Relaxed structures from a DFT study of Co(iPr-dad)2 adsorbed on Co/Si-terminated CoSi(100) precovered with 3.8 I per nm²

They can include metastable forms and reference structures, such as a clean host or a free molecule. Learned potentials proposed many of the starting structures, and made any amorphous part.

A slab (C16Co65H32I6N4Si64, net moment 0.2 μB), relaxed in rev-vdW-DF2 with the first 64 atoms held:
187
Lattice="12.4992 0 0 0 12.4992 0 0 0 32.5" pbc="T T F"
Co 0 2.219 6
Co 6.25 2.219 6
Co 3.125 5.344 6
Co 9.374 5.344 6
Co 0 8.469 6
Co 6.25 8.469 6
Co 3.125 11.594 6
Co 9.374 11.594 6
Si 0.983 0 6.055
Si 7.232 0 6.055
Si 4.107 3.125 6.055
Si 10.357 3.125 6.055
Si 0.983 6.25 6.055
Si 7.232 6.25 6.055
Si 4.107 9.374 6.055
Si 10.357 9.374 6.055
Si 4.687 0.58 6.874
Si 10.937 0.58 6.874
Co 2.468 1.562 6.929
Co 8.718 1.562 6.929
Si 1.562 3.704 6.874
Si 7.812 3.704 6.874
Co 5.593 4.687 6.929
Co 11.842 4.687 6.929
Si 4.687 6.829 6.874
Si 10.937 6.829 6.874
Co 2.468 7.812 6.929
Co 8.718 7.812 6.929
Si 1.562 9.954 6.874
Si 7.812 9.954 6.874
Co 5.593 10.937 6.929
Co 11.842 10.937 6.929
Co 4.687 2.468 8.21
Co 10.937 2.468 8.21
Co 1.562 5.593 8.21
Co 7.812 5.593 8.21
Co 4.687 8.718 8.21
Co 10.937 8.718 8.21
Co 1.562 11.842 8.21
Co 7.812 11.842 8.21
Si 0.58 1.562 8.264
Si 6.829 1.562 8.264
Si 3.704 4.687 8.264
Si 9.954 4.687 8.264
Si 0.58 7.812 8.264
Si 6.829 7.812 8.264
Si 3.704 10.937 8.264
Si 9.954 10.937 8.264
Co 5.344 0 9.139
Co 11.594 0 9.139
Si 3.125 0.983 9.084
Si 9.374 0.983 9.084
Co 2.219 3.125 9.139
Co 8.469 3.125 9.139
Si 0 4.107 9.084
Si 6.25 4.107 9.084
Co 5.344 6.25 9.139
Co 11.594 6.25 9.139
Si 3.125 7.232 9.084
Si 9.374 7.232 9.084
Co 2.219 9.374 9.139
Co 8.469 9.374 9.139
Si 0 10.357 9.084
Si 6.25 10.357 9.084
Co 0.012 2.214 10.415
Co 6.263 2.215 10.423
Co 3.142 5.346 10.429
Co 9.387 5.345 10.431
Co 0.015 8.467 10.426
Co 6.274 8.468 10.425
Co 3.142 11.59 10.417
Co 9.39 11.586 10.427
Si 4.109 3.123 10.477
Si 10.357 3.12 10.483
Si 0.989 6.246 10.482
Si 7.24 6.25 10.489
Si 4.119 9.371 10.478
Si 10.367 9.369 10.494
Si 0.988 12.495 10.475
Si 7.242 12.496 10.48
Si 4.692 0.554 11.314
Si 10.95 0.559 11.31
Co 2.469 1.549 11.316
Co 8.733 1.539 11.337
Si 1.572 3.68 11.318
Si 7.83 3.684 11.323
Co 5.598 4.671 11.317
Co 11.844 4.662 11.308
Si 4.705 6.813 11.307
Si 10.953 6.816 11.305
Co 2.481 7.812 11.322
Co 8.734 7.808 11.343
Si 1.576 9.938 11.32
Si 7.833 9.931 11.33
Co 5.608 10.922 11.32
Co 11.867 10.91 11.337
Co 4.703 2.459 12.581
Co 10.968 2.489 12.596
Co 1.583 5.588 12.588
Co 7.833 5.607 12.61
Co 4.74 8.72 12.594
Co 11.005 8.727 12.626
Co 7.858 11.845 12.596
Co 1.605 11.857 12.585
Si 0.564 1.516 12.787
Si 6.82 1.497 12.792
Si 3.702 4.615 12.84
Si 9.943 4.637 12.841
Si 0.61 7.772 12.821
Si 6.845 7.762 12.843
Si 3.703 10.888 12.787
Si 9.956 10.874 12.804
Si 6.312 4.025 13.428
Co 11.592 6.165 13.431
Si 3.19 7.154 13.431
Si 3.201 0.904 13.502
Si 9.479 0.908 13.505
Co 2.208 2.984 13.497
Co 8.418 3.02 13.495
Si 0.072 4.035 13.474
Co 5.303 6.162 13.466
Si 9.471 7.156 13.455
Co 2.229 9.264 13.522
Si 0.113 10.309 13.523
Si 6.332 10.292 13.454
Co 5.341 12.365 13.493
Co 11.578 12.398 13.456
Co 8.457 9.251 13.569
H 5.461 5.914 15.347
H 11.968 6.187 15.408
H 10.166 5.38 15.822
I 4.709 0.311 15.908
I 8.735 2 15.919
I 1.496 3.307 15.938
H 11.007 8.413 15.944
I 11.889 11.72 15.896
H 5.351 7.642 15.954
I 2.635 9.35 16.012
H 7.705 4.699 16.055
I 8.315 9.75 16.091
C 5.147 6.592 16.197
H 0.66 7.163 16.292
C 9.455 6.003 16.368
H 4.068 6.46 16.352
C 12.18 6.675 16.393
C 8.086 5.619 16.503
C 11.132 7.702 16.789
H 5.856 3.993 16.873
N 9.784 7.114 16.982
H 12.262 5.853 17.123
N 7.355 6.441 17.212
C 5.93 6.123 17.424
H 5.929 9.771 17.554
C 5.659 4.651 17.735
H 12.474 9.099 17.71
H 4.596 4.53 17.991
Co 8.332 7.891 17.952
C 11.591 8.513 17.999
H 5.615 6.733 18.284
H 10.806 9.204 18.337
H 6.264 4.302 18.584
C 6.026 9.82 18.649
H 7.479 11.45 18.559
H 5.785 11.975 18.713
H 11.875 7.862 18.838
H 3.918 10.22 18.805
H 8.646 4.623 19.026
H 10.584 6.161 18.987
H 4.317 8.505 19.033
N 7.056 8.82 19.027
C 6.515 11.22 19.035
C 4.649 9.531 19.252
N 8.952 7.275 19.625
C 9.219 4.824 19.941
C 9.925 6.181 19.861
H 9.961 4.02 20.06
H 6.639 11.293 20.127
C 7.134 8.499 20.314
H 4.626 9.684 20.341
C 8.156 7.604 20.643
H 8.53 4.788 20.799
H 11.618 5.717 21.117
C 10.793 6.443 21.096
H 11.22 7.455 21.071
H 6.452 8.913 21.059
H 8.284 7.187 21.643
H 10.229 6.327 22.032

A slab (C16Co65H32I6N4Si64, net moment 0.3 μB), relaxed in rev-vdW-DF2 with the first 64 atoms held:
187
Lattice="12.4992 0 0 0 12.4992 0 0 0 32.5" pbc="T T F"
Co 0 2.219 6
Co 6.25 2.219 6
Co 3.125 5.344 6
Co 9.374 5.344 6
Co 0 8.469 6
Co 6.25 8.469 6
Co 3.125 11.594 6
Co 9.374 11.594 6
Si 0.983 0 6.055
Si 7.232 0 6.055
Si 4.107 3.125 6.055
Si 10.357 3.125 6.055
Si 0.983 6.25 6.055
Si 7.232 6.25 6.055
Si 4.107 9.374 6.055
Si 10.357 9.374 6.055
Si 4.687 0.58 6.874
Si 10.937 0.58 6.874
Co 2.468 1.562 6.929
Co 8.718 1.562 6.929
Si 1.562 3.704 6.874
Si 7.812 3.704 6.874
Co 5.593 4.687 6.929
Co 11.842 4.687 6.929
Si 4.687 6.829 6.874
Si 10.937 6.829 6.874
Co 2.468 7.812 6.929
Co 8.718 7.812 6.929
Si 1.562 9.954 6.874
Si 7.812 9.954 6.874
Co 5.593 10.937 6.929
Co 11.842 10.937 6.929
Co 4.687 2.468 8.21
Co 10.937 2.468 8.21
Co 1.562 5.593 8.21
Co 7.812 5.593 8.21
Co 4.687 8.718 8.21
Co 10.937 8.718 8.21
Co 1.562 11.842 8.21
Co 7.812 11.842 8.21
Si 0.58 1.562 8.264
Si 6.829 1.562 8.264
Si 3.704 4.687 8.264
Si 9.954 4.687 8.264
Si 0.58 7.812 8.264
Si 6.829 7.812 8.264
Si 3.704 10.937 8.264
Si 9.954 10.937 8.264
Co 5.344 0 9.139
Co 11.594 0 9.139
Si 3.125 0.983 9.084
Si 9.374 0.983 9.084
Co 2.219 3.125 9.139
Co 8.469 3.125 9.139
Si 0 4.107 9.084
Si 6.25 4.107 9.084
Co 5.344 6.25 9.139
Co 11.594 6.25 9.139
Si 3.125 7.232 9.084
Si 9.374 7.232 9.084
Co 2.219 9.374 9.139
Co 8.469 9.374 9.139
Si 0 10.357 9.084
Si 6.25 10.357 9.084
Co 0.017 2.215 10.427
Co 6.262 2.215 10.42
Co 3.136 5.344 10.435
Co 9.389 5.342 10.43
Co 0.02 8.467 10.419
Co 6.266 8.467 10.424
Co 3.141 11.595 10.424
Co 9.389 11.592 10.414
Si 0.989 0.002 10.477
Si 4.11 3.125 10.487
Si 10.358 3.116 10.48
Si 0.988 6.244 10.49
Si 7.24 6.245 10.484
Si 4.119 9.371 10.486
Si 10.365 9.368 10.481
Si 7.238 12.494 10.482
Si 10.943 0.55 11.32
Si 4.708 0.564 11.311
Co 8.721 1.548 11.324
Co 2.476 1.562 11.334
Si 1.58 3.687 11.334
Si 7.827 3.681 11.322
Co 5.595 4.665 11.315
Co 11.852 4.656 11.302
Si 4.705 6.811 11.308
Si 10.947 6.811 11.302
Co 2.481 7.803 11.331
Co 8.741 7.793 11.325
Si 1.574 9.932 11.321
Si 7.83 9.935 11.315
Co 5.618 10.909 11.34
Co 11.851 10.918 11.318
Co 4.723 2.496 12.609
Co 10.959 2.456 12.588
Co 1.583 5.596 12.62
Co 7.841 5.597 12.594
Co 4.751 8.726 12.608
Co 10.995 8.727 12.598
Co 1.593 11.848 12.58
Co 7.854 11.862 12.594
Si 0.575 1.495 12.82
Si 6.818 1.508 12.804
Si 9.954 4.624 12.842
Si 0.593 7.77 12.825
Si 6.851 7.767 12.814
Si 3.707 10.874 12.785
Si 9.947 10.892 12.785
Si 3.692 4.629 12.873
Si 3.219 0.896 13.437
Si 0.05 4.035 13.428
Co 5.336 6.153 13.449
Co 11.561 6.175 13.416
Si 3.222 7.163 13.434
Si 9.456 0.905 13.523
Co 8.459 2.988 13.504
Si 6.334 4.038 13.462
Si 9.465 7.165 13.492
Co 2.221 9.258 13.517
Co 8.475 9.269 13.466
Si 0.095 10.29 13.487
Si 6.377 10.294 13.526
Co 5.31 12.406 13.466
Co 11.597 12.356 13.493
Co 2.177 2.994 13.568
H 5.376 6.018 15.353
H 11.374 6.194 15.607
H 0.808 6.736 15.818
I 10.839 0.19 15.905
H 12.215 3.899 15.945
I 8.895 8.7 15.941
I 5.646 11.465 15.875
I 7.786 3.232 15.97
I 1.686 9.77 15.972
I 2.342 2.36 16.095
H 3.307 7.255 16.109
C 5.655 6.467 16.347
C 1.455 6.095 16.419
H 6.746 6.39 16.437
H 5.379 7.532 16.357
H 10.149 5.246 16.465
C 2.853 6.364 16.548
C 11.161 5.664 16.563
C 12.151 4.543 16.852
N 1.038 5.031 17.054
N 3.525 5.478 17.241
H 5.393 4.622 17.396
C 4.978 5.643 17.436
H 11.156 6.428 17.357
H 4.759 2.247 17.602
H 10.751 3.13 17.647
C 11.662 3.643 17.984
Co 2.42 4.151 18.038
H 12.411 2.882 18.244
H 3.219 0.497 18.47
C 4.646 2.138 18.692
H 4.913 12.484 18.664
C 5.247 6.24 18.821
H 6.762 1.76 18.862
H 11.414 4.22 18.887
H 4.868 7.273 18.87
C 4.161 0.716 18.992
H 6.331 6.262 19.008
N 3.611 3.115 19.104
H 0.205 5.92 19.085
H 2.243 7.315 19.105
H 6.324 3.45 19.203
C 6.009 2.405 19.338
H 4.762 5.647 19.609
N 1.765 4.704 19.714
C 0.864 5.855 19.959
C 1.668 7.157 20.027
H 4.001 0.586 20.074
H 0.989 8.012 20.156
H 6.008 2.18 20.416
C 3.452 3.311 20.41
C 2.456 4.231 20.753
H 2.37 7.136 20.876
H 4.066 2.799 21.152
H 11.989 4.683 21.188
C 12.481 5.666 21.195
H 11.702 6.442 21.201
H 2.279 4.564 21.776
H 0.549 5.766 22.132

A slab (C16Co65H32I6N4Si64, net moment 1.6 μB), relaxed in rev-vdW-DF2 with the first 64 atoms held:
187
Lattice="12.4992 0 0 0 12.4992 0 0 0 32.5" pbc="T T F"
Co 0 2.219 6
Co 6.25 2.219 6
Co 3.125 5.344 6
Co 9.374 5.344 6
Co 0 8.469 6
Co 6.25 8.469 6
Co 3.125 11.594 6
Co 9.374 11.594 6
Si 0.983 0 6.055
Si 7.232 0 6.055
Si 4.107 3.125 6.055
Si 10.357 3.125 6.055
Si 0.983 6.25 6.055
Si 7.232 6.25 6.055
Si 4.107 9.374 6.055
Si 10.357 9.374 6.055
Si 4.687 0.58 6.874
Si 10.937 0.58 6.874
Co 2.468 1.562 6.929
Co 8.718 1.562 6.929
Si 1.562 3.704 6.874
Si 7.812 3.704 6.874
Co 5.593 4.687 6.929
Co 11.842 4.687 6.929
Si 4.687 6.829 6.874
Si 10.937 6.829 6.874
Co 2.468 7.812 6.929
Co 8.718 7.812 6.929
Si 1.562 9.954 6.874
Si 7.812 9.954 6.874
Co 5.593 10.937 6.929
Co 11.842 10.937 6.929
Co 4.687 2.468 8.21
Co 10.937 2.468 8.21
Co 1.562 5.593 8.21
Co 7.812 5.593 8.21
Co 4.687 8.718 8.21
Co 10.937 8.718 8.21
Co 1.562 11.842 8.21
Co 7.812 11.842 8.21
Si 0.58 1.562 8.264
Si 6.829 1.562 8.264
Si 3.704 4.687 8.264
Si 9.954 4.687 8.264
Si 0.58 7.812 8.264
Si 6.829 7.812 8.264
Si 3.704 10.937 8.264
Si 9.954 10.937 8.264
Co 5.344 0 9.139
Co 11.594 0 9.139
Si 3.125 0.983 9.084
Si 9.374 0.983 9.084
Co 2.219 3.125 9.139
Co 8.469 3.125 9.139
Si 0 4.107 9.084
Si 6.25 4.107 9.084
Co 5.344 6.25 9.139
Co 11.594 6.25 9.139
Si 3.125 7.232 9.084
Si 9.374 7.232 9.084
Co 2.219 9.374 9.139
Co 8.469 9.374 9.139
Si 0 10.357 9.084
Si 6.25 10.357 9.084
Co 0.015 2.219 10.424
Co 6.268 2.22 10.419
Co 3.139 5.345 10.422
Co 9.392 5.341 10.432
Co 0.015 8.459 10.418
Co 6.264 8.468 10.422
Co 3.137 11.596 10.424
Co 9.389 11.593 10.422
Si 4.116 3.12 10.485
Si 10.36 3.121 10.489
Si 0.992 6.248 10.487
Si 7.238 6.242 10.476
Si 4.114 9.372 10.477
Si 10.358 9.368 10.487
Si 0.989 12.496 10.487
Si 7.235 12.492 10.483
Si 4.704 0.561 11.319
Si 10.947 0.555 11.301
Co 2.488 1.546 11.335
Co 8.729 1.545 11.33
Si 1.588 3.696 11.316
Si 7.822 3.674 11.332
Co 5.599 4.675 11.324
Co 11.861 4.667 11.322
Si 4.695 6.807 11.322
Si 10.951 6.809 11.315
Co 2.477 7.803 11.324
Co 8.737 7.788 11.323
Si 1.568 9.932 11.323
Si 7.827 9.93 11.32
Co 5.605 10.911 11.329
Co 11.851 10.9 11.302
Co 4.733 2.493 12.601
Co 10.985 2.469 12.606
Co 1.617 5.635 12.619
Co 7.839 5.592 12.582
Co 4.723 8.727 12.584
Co 10.981 8.726 12.602
Co 7.833 11.843 12.588
Co 1.597 11.851 12.596
Si 0.6 1.516 12.812
Si 6.821 1.505 12.805
Si 3.71 4.646 12.815
Si 9.949 4.624 12.827
Si 0.581 7.773 12.811
Si 6.823 7.754 12.783
Si 3.701 10.879 12.799
Si 9.946 10.889 12.851
Si 0.105 4.044 13.421
Co 11.583 12.414 13.413
Si 3.233 0.913 13.514
Si 9.472 0.889 13.458
Co 2.2 3.045 13.474
Co 8.468 2.98 13.516
Si 6.339 4.041 13.515
Co 5.357 6.124 13.498
Co 11.561 6.158 13.469
Si 3.234 7.181 13.515
Si 9.446 7.159 13.49
Co 2.22 9.248 13.501
Co 8.44 9.26 13.471
Si 0.08 10.306 13.487
Si 6.341 10.283 13.527
Co 5.323 12.397 13.462
H 12.126 6.374 15.271
H 10.539 5.6 15.823
I 2.52 2.09 15.89
I 4.789 6.525 15.936
I 8.659 8.44 15.92
I 1.533 9.541 15.945
I 5.62 11.511 15.89
I 7.756 3.353 15.953
H 0.031 4.08 16.068
C 11.522 5.974 16.139
H 9.645 0.118 16.337
H 1.757 5.807 16.306
H 10.62 1.61 16.38
H 12.102 12.119 16.485
C 12.362 4.894 16.805
H 11.375 6.865 16.77
C 10.317 0.726 16.963
C 1.232 5.437 17.198
C 11.525 12.404 17.391
H 10.485 10.506 17.455
H 1.848 4.649 17.648
H 9.739 1.07 17.834
H 1.13 6.274 17.908
N 11.712 4.243 17.952
H 10.074 5.594 18.066
C 11.11 11.123 18.118
N 12.417 0.731 18.226
H 1.467 11.782 18.209
H 11.982 10.523 18.413
C 10.583 4.712 18.462
C 1.111 0.259 18.553
Co 12.189 2.551 18.719
H 3.301 4.24 19.028
H 10.528 11.362 19.022
C 1.901 1.119 19.352
N 1.374 2.303 19.628
H 4.083 2.77 19.645
C 10.064 3.989 19.563
H 2.884 0.817 19.728
N 10.742 2.91 19.922
C 3.46 3.63 19.928
H 9.326 0.518 19.954
H 9.16 4.307 20.092
H 1.038 5.01 20.062
H 8.243 1.906 20.217
C 2.124 3.192 20.541
C 9.031 1.292 20.676
H 4.021 4.235 20.655
H 11.713 0.556 20.936
C 1.277 4.395 20.941
C 10.242 2.142 21.078
H 0.331 4.084 21.404
H 2.342 2.6 21.452
H 8.612 0.792 21.562
C 11.347 1.281 21.678
H 1.83 5.017 21.659
H 9.91 2.877 21.837
H 12.197 1.891 22.009
H 10.958 0.727 22.544

A slab (C16Co65H32I6N4Si64, net moment 1.9 μB), relaxed in rev-vdW-DF2 with the first 64 atoms held:
187
Lattice="12.4992 0 0 0 12.4992 0 0 0 32.5" pbc="T T F"
Co 0 2.219 6
Co 6.25 2.219 6
Co 3.125 5.344 6
Co 9.374 5.344 6
Co 0 8.469 6
Co 6.25 8.469 6
Co 3.125 11.594 6
Co 9.374 11.594 6
Si 0.983 0 6.055
Si 7.232 0 6.055
Si 4.108 3.125 6.055
Si 10.357 3.125 6.055
Si 0.983 6.25 6.055
Si 7.232 6.25 6.055
Si 4.108 9.374 6.055
Si 10.357 9.374 6.055
Si 4.687 0.58 6.874
Si 10.937 0.58 6.874
Co 2.468 1.562 6.929
Co 8.718 1.562 6.929
Si 1.562 3.704 6.874
Si 7.812 3.704 6.874
Co 5.593 4.687 6.929
Co 11.842 4.687 6.929
Si 4.687 6.829 6.874
Si 10.937 6.829 6.874
Co 2.468 7.812 6.929
Co 8.718 7.812 6.929
Si 1.562 9.954 6.874
Si 7.812 9.954 6.874
Co 5.593 10.937 6.929
Co 11.842 10.937 6.929
Co 4.687 2.468 8.21
Co 10.937 2.468 8.21
Co 1.562 5.593 8.21
Co 7.812 5.593 8.21
Co 4.687 8.718 8.21
Co 10.937 8.718 8.21
Co 1.562 11.842 8.21
Co 7.812 11.842 8.21
Si 0.58 1.562 8.264
Si 6.829 1.562 8.264
Si 3.704 4.687 8.264
Si 9.954 4.687 8.264
Si 0.58 7.812 8.264
Si 6.829 7.812 8.264
Si 3.704 10.937 8.264
Si 9.954 10.937 8.264
Co 5.344 0 9.138
Co 11.594 0 9.138
Si 3.125 0.983 9.084
Si 9.374 0.983 9.084
Co 2.219 3.125 9.138
Co 8.469 3.125 9.138
Si 0 4.108 9.084
Si 6.25 4.108 9.084
Co 5.344 6.25 9.138
Co 11.594 6.25 9.138
Si 3.125 7.232 9.084
Si 9.374 7.232 9.084
Co 2.219 9.374 9.138
Co 8.469 9.374 9.138
Si 0 10.357 9.084
Si 6.25 10.357 9.084
Co 0.012 2.22 10.429
Co 6.266 2.217 10.421
Co 3.146 5.343 10.418
Co 9.391 5.342 10.424
Co 0.016 8.468 10.417
Co 6.261 8.464 10.425
Co 3.134 11.594 10.426
Co 9.39 11.584 10.423
Si 4.116 3.121 10.478
Si 10.366 3.122 10.495
Si 0.992 6.247 10.48
Si 7.241 6.243 10.487
Si 4.112 9.371 10.48
Si 10.357 9.369 10.485
Si 0.988 12.498 10.488
Si 7.232 12.489 10.481
Si 4.708 0.554 11.321
Si 10.945 0.569 11.307
Co 8.733 1.531 11.292
Co 2.476 1.551 11.333
Si 1.581 3.685 11.325
Si 7.822 3.685 11.304
Co 5.615 4.673 11.325
Co 11.871 4.662 11.339
Si 4.695 6.805 11.323
Si 10.956 6.81 11.312
Co 2.472 7.807 11.324
Co 8.739 7.777 11.341
Si 1.572 9.938 11.322
Si 7.827 9.924 11.319
Co 5.599 10.911 11.329
Co 11.845 10.921 11.309
Co 4.725 2.481 12.583
Co 10.993 2.487 12.627
Co 1.616 5.61 12.588
Co 7.872 5.601 12.608
Co 4.712 8.719 12.591
Co 10.975 8.741 12.595
Co 1.589 11.851 12.609
Co 7.832 11.851 12.585
Si 0.595 1.524 12.829
Si 6.829 1.517 12.839
Si 3.708 4.63 12.792
Si 9.974 4.652 12.816
Si 6.816 7.747 12.787
Si 0.577 7.77 12.798
Si 3.695 10.864 12.809
Si 9.94 10.892 12.845
Si 9.439 0.925 13.417
Co 8.455 3.045 13.408
Si 3.234 0.912 13.464
Co 2.228 3.005 13.519
Si 6.36 4.027 13.473
Si 0.124 4.064 13.531
Co 5.342 6.108 13.496
Co 11.598 6.161 13.456
Si 3.211 7.158 13.508
Si 9.5 7.167 13.528
Co 2.199 9.241 13.526
Co 8.434 9.273 13.468
Si 0.06 10.298 13.452
Si 6.34 10.276 13.506
Co 5.316 12.387 13.481
Co 11.564 12.423 13.451
H 11.401 0.261 15.419
H 1.035 12.413 15.503
I 11.904 5.427 15.905
I 4.66 6.423 15.916
I 8.66 8.221 15.871
I 5.795 11.604 15.933
I 2.608 2.835 16.018
I 1.699 9.316 16.011
H 9.583 1.764 16.245
H 9.304 11.696 16.216
C 11.147 0.291 16.528
H 11.189 2.469 16.579
H 10.7 10.66 16.615
C 1.013 12.456 16.6
C 10.51 1.64 16.828
C 10.216 11.624 16.829
H 3.185 12.118 16.888
N 12.401 0.149 17.256
C 2.224 12.304 17.379
H 10.249 1.697 17.898
H 9.917 11.648 17.889
H 4.36 1.394 18.424
H 12.094 9.875 18.585
N 2.102 12.391 18.675
H 11.268 3.664 18.931
H 3.967 11.515 19.034
Co 0.25 0.26 19.168
H 1.166 3.047 19.207
C 4.077 1.127 19.453
H 12.236 5.039 19.507
C 3.327 12.292 19.493
C 12.456 9.579 19.582
H 1.035 9.786 19.626
H 9.788 10.296 19.622
H 12.31 8.493 19.681
C 11.854 4.044 19.778
H 3.447 1.934 19.857
H 4.992 1.063 20.059
C 0.523 3.107 20.102
N 0.053 1.73 20.338
H 11.186 4.153 20.646
C 10.194 9.997 20.599
N 11.934 11.77 20.574
H 10.036 8.915 20.716
C 11.691 10.318 20.675
H 2.474 10.907 20.946
C 2.98 11.881 20.919
H 1.821 4.594 20.993
C 1.363 3.633 21.269
H 2.314 0.126 21.382
C 11.834 1.43 21.418
H 9.624 10.514 21.384
C 11.496 0.067 21.547
H 2.167 2.929 21.528
H 3.898 11.809 21.52
H 12.071 9.991 21.662
H 11.541 2.179 22.158
H 0.747 3.796 22.166
H 10.932 12.18 22.402

A slab (Co64I6Si64), relaxed in rev-vdW-DF2 with the first 64 atoms held:
134
Lattice="12.4992 0 0 0 12.4992 0 0 0 32.5" pbc="T T F"
Co 0 2.219 6
Co 6.25 2.219 6
Co 3.125 5.344 6
Co 9.374 5.344 6
Co 0 8.469 6
Co 6.25 8.469 6
Co 3.125 11.594 6
Co 9.374 11.594 6
Si 0.983 0 6.055
Si 7.232 0 6.055
Si 4.107 3.125 6.055
Si 10.357 3.125 6.055
Si 0.983 6.25 6.055
Si 7.232 6.25 6.055
Si 4.107 9.374 6.055
Si 10.357 9.374 6.055
Si 4.687 0.58 6.874
Si 10.937 0.58 6.874
Co 2.468 1.562 6.929
Co 8.718 1.562 6.929
Si 1.562 3.704 6.874
Si 7.812 3.704 6.874
Co 5.593 4.687 6.929
Co 11.842 4.687 6.929
Si 4.687 6.829 6.874
Si 10.937 6.829 6.874
Co 2.468 7.812 6.929
Co 8.718 7.812 6.929
Si 1.562 9.954 6.874
Si 7.812 9.954 6.874
Co 5.593 10.937 6.929
Co 11.842 10.937 6.929
Co 4.687 2.468 8.21
Co 10.937 2.468 8.21
Co 1.562 5.593 8.21
Co 7.812 5.593 8.21
Co 4.687 8.718 8.21
Co 10.937 8.718 8.21
Co 1.562 11.842 8.21
Co 7.812 11.842 8.21
Si 0.58 1.562 8.264
Si 6.829 1.562 8.264
Si 3.704 4.687 8.264
Si 9.954 4.687 8.264
Si 0.58 7.812 8.264
Si 6.829 7.812 8.264
Si 3.704 10.937 8.264
Si 9.954 10.937 8.264
Co 5.344 0 9.139
Co 11.594 0 9.139
Si 3.125 0.983 9.084
Si 9.374 0.983 9.084
Co 2.219 3.125 9.139
Co 8.469 3.125 9.139
Si 0 4.107 9.084
Si 6.25 4.107 9.084
Co 5.344 6.25 9.139
Co 11.594 6.25 9.139
Si 3.125 7.232 9.084
Si 9.374 7.232 9.084
Co 2.219 9.374 9.139
Co 8.469 9.374 9.139
Si 0 10.357 9.084
Si 6.25 10.357 9.084
Co 0.012 2.214 10.414
Co 6.261 2.213 10.42
Co 3.139 5.346 10.428
Co 9.385 5.344 10.429
Co 0.016 8.469 10.425
Co 6.271 8.471 10.415
Co 3.14 11.595 10.412
Co 9.39 11.595 10.425
Si 4.106 3.12 10.481
Si 10.356 3.117 10.488
Si 0.99 6.244 10.486
Si 7.238 6.245 10.486
Si 4.114 9.367 10.487
Si 10.367 9.371 10.491
Si 0.986 12.492 10.484
Si 7.239 12.497 10.48
Si 4.689 0.55 11.322
Si 10.95 0.56 11.318
Co 2.469 1.546 11.32
Co 8.732 1.544 11.341
Si 1.568 3.679 11.326
Si 7.822 3.686 11.328
Co 5.604 4.656 11.3
Co 11.847 4.654 11.303
Si 4.697 6.809 11.305
Si 10.949 6.812 11.305
Co 2.497 7.786 11.332
Co 8.74 7.798 11.326
Si 1.583 9.934 11.319
Si 7.823 9.931 11.33
Co 5.603 10.915 11.32
Co 11.87 10.905 11.342
Co 4.707 2.466 12.584
Co 10.969 2.492 12.601
Co 1.593 5.593 12.588
Co 7.837 5.617 12.606
Co 4.752 8.727 12.599
Co 11.005 8.732 12.614
Co 1.613 11.865 12.594
Co 7.848 11.852 12.583
Si 0.567 1.52 12.796
Si 6.82 1.505 12.792
Si 9.945 4.643 12.841
Si 0.606 7.772 12.814
Si 6.851 7.78 12.811
Si 3.706 10.895 12.793
Si 9.954 10.891 12.793
Si 3.716 4.635 12.856
Co 5.333 6.181 13.406
Co 11.585 6.167 13.409
Si 3.209 0.916 13.538
Si 9.477 0.912 13.537
Co 2.217 2.996 13.491
Co 8.415 3.039 13.496
Si 0.071 4.055 13.504
Si 6.311 4.055 13.45
Si 3.236 7.154 13.533
Si 9.488 7.161 13.471
Co 8.493 9.245 13.496
Co 2.228 9.279 13.458
Si 0.137 10.306 13.548
Si 6.355 10.298 13.535
Co 5.353 12.367 13.481
Co 11.579 12.408 13.454
I 4.512 0.198 15.873
I 8.695 1.998 15.876
I 1.313 3.406 15.865
I 2.561 8.389 15.88
I 7.657 9.595 15.888
I 11.857 11.466 15.865
